Computed values

Task: estimate the r2SCAN result for the (001) surface plane of MgHf₄N₂S₄ (P2/m, #10).
Answer: electron work function 2.39 eV

Task: estimate the r2SCAN result for the (100) surface plane of Lu₂InSi₂ (Pbam, #55).
Answer: electron work function 3.10 eV

Q: What does r2SCAN give for the (100) surface plane of RhNb₂O₆ (P4₂/mnm, #136)?
A: The electron work function is 5.47 eV.

Q: What does r2SCAN give for the (11-2) surface of Lu4TaC4 (C2/m)?
A: The electron work function is 3.30 eV.

Q: What does r2SCAN+rVV10 give for the (103) surface plane of MgIn₂ (I4/mmm, #139)?
A: The electron work function is 3.89 eV.

Task: estimate the r2SCAN result for the (112̄0) surface plane of PdSn (P6₃/mmc, #194).
Answer: electron work function 4.48 eV

Q: What does r2SCAN give for the (110) surface plane of MoPt₂ (Immm, #71)?
A: The electron work function is 5.24 eV.

Task: estimate the r2SCAN result for the (012) surface plane of Sr₃Mg₃Al₈ (Immm, #71).
Answer: electron work function 3.35 eV

Q: What does r2SCAN give for the (11̄0) surface plane of Mn₁₃Ge₂ (P1̄, #2)?
A: The electron work function is 3.60 eV.

Q: What does r2SCAN give for the (100) surface plane of ThPtGe (F4̄3m, #216)?
A: The electron work function is 3.54 eV.

Q: What does r2SCAN+rVV10 give for the (0001) surface plane of YGaTe (P3̄m1, #164)?
A: The electron work function is 5.74 eV.

Q: What does r2SCAN give for the (210) surface plane of zirconium diarsenide (Pnma, #62)?
A: The electron work function is 4.45 eV.

Task: estimate the PBEsol result for the (001) surface plane of Hf₂Sb (I4/mmm, #139).
Answer: electron work function 3.46 eV

Task: estimate the r2SCAN result for the (110) surface plane of Ta₄Re₄C (P4/mmm, #123).
Answer: electron work function 4.78 eV

Q: What does r2SCAN give for the (120) surface plane of GdAl (Pbcm, #57)?
A: The electron work function is 2.85 eV.

Q: What does r2SCAN+rVV10 give for the (20-21) surface of Cu3Ga (P63/mmc)?
A: The electron work function is 4.84 eV.